When La₁₂GaSi₅ in Immm is calculated with r2SCAN meta-GGA, the free-carrier plasma frequency is 1.52 eV, the √⟨v_F²⟩ is 1.85 ×10⁵ m/s, the resistivity–mean free path product (ρλ) is 43.3 ×10⁻¹⁶ Ω m², the lowest plasma frequency ωp is 1.37 eV, the maximum plasma frequency is 1.64 eV and the electrical resistivity times electron mean free path (ρ·λ) for transport along the best axis is 37.7 ×10⁻¹⁶ Ω m².

We ran r2SCAN meta-GGA on Ti₂FeRh₉ in P4/mmm and found that its free-carrier plasma frequency is 5.22 eV, its √⟨v_F²⟩ is 4.50 ×10⁵ m/s, its resistivity–mean free path product (ρλ) is 8.92 ×10⁻¹⁶ Ω m², its lowest plasma frequency ωp is 4.72 eV, its maximum plasma frequency is 5.45 eV and its electrical resistivity times electron mean free path (ρ·λ) for transport along the best axis is 8.28 ×10⁻¹⁶ Ω m².

When YGa₂Sb in P4/mmm is calculated with r2SCAN meta-GGA, the free-carrier plasma frequency is 5.49 eV, the √⟨v_F²⟩ is 9.31 ×10⁵ m/s, the resistivity–mean free path product (ρλ) is 15.8 ×10⁻¹⁶ Ω m², the lowest plasma frequency ωp is 5.42 eV, the maximum plasma frequency is 5.63 eV and the electrical resistivity times electron mean free path (ρ·λ) for transport along the best axis is 14.9 ×10⁻¹⁶ Ω m².

When NiRu5Ga6 in Immm is calculated with r2SCAN meta-GGA, the free-carrier plasma frequency is 4.99 eV, the √⟨v_F²⟩ is 5.30 ×10⁵ m/s, the resistivity–mean free path product (ρλ) is 11.4 ×10⁻¹⁶ Ω m², the lowest plasma frequency ωp is 4.61 eV, the maximum plasma frequency is 5.46 eV and the electrical resistivity times electron mean free path (ρ·λ) for transport along the best axis is 10.2 ×10⁻¹⁶ Ω m².